Simulation summary

Si(111), with one OH on each top Si atom, etch step (*Si)3Si(OH) + HF(g) → (*Si)3SiF + H2O(g) (HF replacing OH), 1.15 nm² surface cell by r²SCAN+rVV10 → silicon-fluorine distance in the transition-state geometry, for the bond that forms 2.23 Å, oxygen-hydrogen distance in the transition-state geometry, for the bond that forms 0.99 Å, fluorine-hydrogen distance in the transition-state geometry, for the bond that breaks 1.68 Å, silicon-oxygen distance in the transition-state geometry, for the bond that breaks 1.83 Å, lower bound for the TS imaginary mode (magnitude) 223 1/cm